HSE06 on r2SCAN geometries gives a Zn atom (bonded to 4 O; 3.88 Å from the defect) at interstitial H (charge +1; as a hydroxyl; nearest metals Ga at 2.3 Å, Zn at 2.4 Å, Zn at 2.5 Å, Ga at 2.6 Å and Zn at 3.2 Å) in amorphous InGaZnO4 (cooled at 3 K/ps) (remark: such values missed their lab check; a learned potential made the glass) a QCC C_Q for Zn-67 of 12.0 MHz.